Simulation summary

Within DFT-PBEsol, a sheet of WMoTeS3 (remark: doubtful: it includes the strain energy of another functional's geometry) is found to have an E_mix (reference: WMoS4 and WMoTe4 sheets of the same type) of 19.28 meV atom⁻¹.